Calculations on a free-standing (111) film of 5 cation layers cut from polar orthorhombic (Pca21) HfO2 (polar axis c, with 1 × (O replaced by N on the positive face and O replaced by F on the negative face) per 45 Å² cell) with r2SCAN+rVV10 (remark: not checked against measurements; the k-mesh can miss a band edge) yield an IE (positive polar face) of 6.58 eV, an IE of the P⁻ face of 6.96 eV, an electron affinity of the positive polar surface of 2.16 eV, a P− surface electron affinity of 2.54 eV and a calculated electronic band gap (counting any surface states) of 4.4 eV.
Calculations on a free-standing (001) film of 6 cation layers cut from antipolar orthorhombic (Pbca) ZrO2 (indexed on a 10.1 × 5.3 × 5.1 Å cell, at -3% biaxial strain, bare) with one-shot HSE06 on r2SCAN+rVV10 orbitals and geometries (remark: this method missed its lab check; the k-mesh can miss a band edge) yield an ionization energy from the bulk VBM averaged over both surfaces of 7.85 eV.
With r2SCAN+rVV10, we obtain for an isolated slab with 5 metal-atom layers built from bulk ferroelectric Pca21 Hf<sub>0.5</sub>Zr<sub>0.5</sub>O<sub>2</sub> in the (111) orientation (polar axis c, Hf and Zr in alternate planes, 1×2 cell, with 3 × (F⁻ added on the positive face and O replaced by F on the negative face) per 91 Å² cell) (remark: the same calculation in HSE06 missed its lab check; the k-mesh can miss a band edge) a depth of the bulk valence band maximum below the vacuum level of the positive polar face of 7.23 eV and an IE from the bulk valence band edge (P⁻ face) of 6.64 eV.